Calculations on Sc2NiSi2 (space group C2/m, no. 12) with r2SCAN meta-GGA yield a states at the Fermi level per eV per atom of its element (Sc 3d) of 0.57, a states at the Fermi level per eV per atom of its element (Ni 3d) of 0.41 and a states at the Fermi level per eV per atom of its element (Si 3p) of 0.19.